At the optB88-vdW//rev-vdW-DF2 level, Br transfer to the surface (MoO₂Br₂* → MoO₂Br* + Br*) on the Si-terminated Mo₃Si(110) slab with a preadsorbed O layer of 11.8 atoms nm⁻² (lateral cell area: 1.35 nm²) (remark: the same calculation in rev-vdW-DF2 missed its lab check on clean surfaces' barriers; the surface itself rearranges; the layer rearranges into a higher form than its reference, and a lower one may exist; the layer has a lower arrangement that the search missed; the saddle has no imaginary mode on a rigid slab) shows a reaction barrier measured from the adsorbed reactant of 0.29 eV. At the optB88-vdW//rev-vdW-DF2 level, the reaction Rh(C2H4)2(acac)* → Rh(C2H4)2* + acac* on Rh(100) (acac: acetylacetonate) (remark: the same calculation in rev-vdW-DF2 missed its lab check; DFT didn't follow the whole path) shows a reaction barrier measured from the adsorbed reactant of 0.76 eV and a transition-state energy referenced to the vapor-phase reactant of -2.21 eV. At the optB88-vdW//rev-vdW-DF2 level, dissociation of adsorbed Al(Me-amd)(C₂H₅) into adsorbed Al(C₂H₅) and adsorbed Me-amd on the Al/Ru-terminated (110) surface of RuAl (Me-amd: N,N'-dimethylacetamidinate) (remark: the same calculation in rev-vdW-DF2 missed its lab check) shows a reaction barrier measured from the adsorbed reactant of 0.42 eV. At the r2SCAN+rVV10//rev-vdW-DF2 level, the reaction HCl* → Cl* + H* on Al-terminated γ-TiAl(110) precovered with 11.0 Cl per nm² (lateral cell area: 1.37 nm²) (remark: the same calculation in rev-vdW-DF2 missed its lab check on clean surfaces' barriers; the surface itself rearranges; the layer rearranges into a lower form than its reference; the layer has a lower arrangement that the search missed; counts from the reactant's rearranged layer; the top may be too high, as its layer is in a higher form than the reactant's; may include a further rebuilding of the surface; the layer is metastable; the slab's lower magnetic state isn't used) shows a reaction barrier measured from the adsorbed reactant of 2.24 eV. According to RPBE//rev-vdW-DF2, the reaction IrCp(CO)2* → Ir(cyclo[CCHCHCHCH])(CO)2* + H* on Ir(111) precovered with 1.9 (Cp) per nm² (lateral cell area: 1.61 nm²) (remark: an adsorbate's ring lies on the surface, and has nearly left its metal; the layer has a lower arrangement that the search missed) has a reaction barrier measured from the adsorbed reactant of 0.53 eV. At the optB88-vdW//rev-vdW-DF2 level, the reaction Hf(CH3)(NH3)Cp2* → Hf(NH3)Cp2* + CH3* on Hf/N-terminated HfN(100) (remark: the same calculation in rev-vdW-DF2 missed its lab check; only an estimate, as no saddle converged) shows a reaction barrier measured from the adsorbed reactant of 0.53 eV. At the rev-vdW-DF2 level, the reaction AlH(CH3)2* → AlH(CH3)* + CH3* on Al-terminated θ-CuAl2(001) precovered with 9.6 Cl per nm² (1.46 nm² cell) (remark: this method missed its lab check on clean surfaces' barriers; the surface itself rearranges; the layer rearranges into a higher form than its reference, and a lower one may exist; the layer has a lower arrangement that the search missed; the barrier may be too high, as the path starts above the reactants' lowest state; may include a further rebuilding of the surface) shows a reaction barrier measured from the adsorbed reactant of 1.00 eV. According to optB88-vdW//rev-vdW-DF2, H elimination from adsorbed Si₃H₈ to adsorbed SiH₃SiH₂SiH₂ on Si-terminated PtSi(011) (lattice axes b < a < c) carrying 5.1 F/nm² (lateral cell area: 1.58 nm²) (remark: the same calculation in rev-vdW-DF2 missed its lab check on clean surfaces' barriers; it may split as it lands) has a reaction barrier measured from the adsorbed reactant of 0.48 eV. According to r2SCAN+rVV10//rev-vdW-DF2, *CH₃OH → *CH₂OH + *H on CO*-precovered Mo(110), 7.1 CO* nm⁻² (lateral cell area: 1.12 nm²) (remark: the same calculation in rev-vdW-DF2 missed its lab check on clean surfaces' barriers) has a reaction barrier measured from the adsorbed reactant of 0.71 eV, a reverse activation energy relative to the separately adsorbed products of 0.86 eV and a change in transition-state energy from the clean surface, with both energies relative to the gas of -0.31 eV. At the optB88-vdW//rev-vdW-DF2 level, the step in which adsorbed cyclo[C(CH₃)CHCCHCH] gives up H to the Al-terminated ZrAl₃(110) surface of the D0_23 phase, leaving cyclo[C(CH₂)CHCCHCH]* (remark: the same calculation in rev-vdW-DF2 missed its lab check) shows a reaction barrier measured from the adsorbed reactant of 1.11 eV. According to optB88-vdW//rev-vdW-DF2, the reaction cyclo[CCHCHCHCH]* → CHCHCHCHC* on Si/Ti-terminated C54-TiSi2(131) (axes a < b < c) (remark: the same calculation in rev-vdW-DF2 missed its lab check) has a reaction barrier measured from the adsorbed reactant of 1.72 eV. According to optB88-vdW//rev-vdW-DF2, Si₃H₈* → SiH₃SiH₂* + SiH₃* over NiSi(111) terminated by Ni and Si, iPr-amd precoverage 1.3 nm⁻² (1.54 nm² cell, iPr-amd: N,N'-diisopropylacetamidinate) (remark: the same calculation in rev-vdW-DF2 missed its lab check on clean surfaces' barriers; an adsorbed state may be short-lived; only a state on top of the layer, and a chemisorbed one may have been missed; it may split as it lands; the layer rearranges into a higher form than its reference, and a lower one may exist) has a reaction barrier measured from the adsorbed reactant of 0.77 eV. According to optB88-vdW//rev-vdW-DF2, the reaction MoH2Cp2* → MoHCp2* + H* on Si-terminated Mo5Si3(110) (remark: the same calculation in rev-vdW-DF2 missed its lab check) has a reaction barrier measured from the adsorbed reactant of 0.22 eV and a transition-state energy referenced to the vapor-phase reactant of -1.42 eV. According to RPBE//rev-vdW-DF2, the elementary step Ru(acac)3* → Ru(acac)2* + acac* on Ru(0001) with 5.7 NH nm⁻² preadsorbed (1.59 nm² cell, acac: acetylacetonate) (remark: the barrier may be far too high, as the path may not begin at the reactant's lowest pose; DFT didn't follow the whole path; the reactant is unbound in this method, so this means little) has a reaction barrier measured from the adsorbed reactant of 0.99 eV. According to RPBE//rev-vdW-DF2, the surface reaction SiH₂Cl₂(a) → SiHCl₂(a) + H(a) on the Si termination of NbSi₂(10-12) in the presence of 13.7 preadsorbed Si atoms per nm² (lateral cell area: 1.53 nm²) (remark: the layer has a lower arrangement that the search missed; the surface itself rearranges; the reactant is unbound in this method, so this means little) has a reaction barrier measured from the adsorbed reactant of 0.78 eV. At the optB88-vdW//rev-vdW-DF2 level, the reaction Co(Cp)* → Co(cyclo[CCHCHCHCH])* + H* on Co/Si-terminated CoSi2(110) (remark: the same calculation in rev-vdW-DF2 missed its lab check) shows a reaction barrier measured from the adsorbed reactant of 1.00 eV. According to rev-vdW-DF2, the reaction Ni(iPr-amd)* → Ni* + iPr-amd* on Al-terminated Ni2Al3(10-11) (iPr-amd: N,N'-diisopropylacetamidinate) (remark: this method missed its lab check) has a reaction barrier measured from the adsorbed reactant of 1.05 eV. According to r2SCAN+rVV10//rev-vdW-DF2, Co(CO)₂* dissociation to Co(CO)* and CO* on Al–Co-terminated CoAl(110) with an adlayer of 13.2 Al atoms nm⁻² (lateral cell area: 0.91 nm²) (remark: the same calculation in rev-vdW-DF2 missed its lab check on clean surfaces' barriers; the slab's lower magnetic state isn't used) has a reaction barrier measured from the adsorbed reactant of 0.63 eV and a reverse activation energy relative to the separately adsorbed products of 1.24 eV. At the rev-vdW-DF2 level, the reaction CoCp2* → Co(Cp)* + (Cp)* on Co/Si-terminated CoSi(100) precovered with 14.1 Si per nm² (lateral cell area: 1.56 nm²) (remark: this method missed its lab check on clean surfaces' barriers; DFT didn't follow the whole path) shows a reaction barrier measured from the adsorbed reactant of 1.36 eV and a transition-state energy referenced to the vapor-phase reactant of 0.13 eV. According to rev-vdW-DF2, the reaction CHCHCHCHCHCCHCH* → CHCHCHCHCCHCH* + CH* on Al/Cu-terminated η2-CuAl(001) (axes b < c < a) (remark: this method missed its lab check) has a reaction barrier measured from the adsorbed reactant of 1.57 eV. According to r2SCAN+rVV10//rev-vdW-DF2, the reaction SiH3N(CH3)2* → N(CH3)2* + SiH3* on Si-terminated tetragonal MoSi2(112) precovered with 14.5 F per nm² (1.24 nm² cell) (remark: the same calculation in rev-vdW-DF2 missed its lab check on clean surfaces' barriers; the surface itself rearranges; the layer has a lower arrangement that the search missed; the barrier may be too high, as the path starts above the reactants' lowest state; the layer rearranges into a higher form than its reference, and a lower one may exist; may include a further rebuilding of the surface) has a reaction barrier measured from the adsorbed reactant of 2.85 eV. At the rev-vdW-DF2 level, the reaction Ni(CO)4* → Ni(CO)3* + CO* on Ni-terminated δ-Ni2Si(100) (axes b < a < c) precovered with 4.8 I per nm² (lateral cell area: 1.05 nm²) (remark: this method missed its lab check on clean surfaces' barriers; the layer rearranges into a higher form than its reference, and a lower one may exist; it may split as it lands; the saddle has no imaginary mode on a rigid slab) shows a reaction barrier measured from the adsorbed reactant of 0.05 eV. At the optB88-vdW//rev-vdW-DF2 level, the reaction Sc(Me-amd)Cp2* → Sc(CH3NC(CH3)NCH2)Cp2* + H* on Al/Sc-terminated Al3Sc(111) precovered with 15.3 Al per nm² (2.03 nm² cell, Me-amd: N,N'-dimethylacetamidinate) (remark: the same calculation in rev-vdW-DF2 missed its lab check on clean surfaces' barriers; the surface itself rearranges; the layer rearranges into a higher form than its reference, and a lower one may exist; only an estimate, as no saddle converged) shows a reaction barrier measured from the adsorbed reactant of 1.53 eV and a transition-state energy referenced to the vapor-phase reactant of 0.32 eV. According to r2SCAN+rVV10//rev-vdW-DF2, the reaction WI2* → WI* + I* on W(110) (remark: the same calculation in rev-vdW-DF2 missed its lab check; a bond is so stretched that an adsorbate may be little more than its pieces; the barrier may be too low, as DFT didn't follow the whole path; the top lies below the separated reactants or products) has a reaction barrier measured from the adsorbed reactant of 0.19 eV.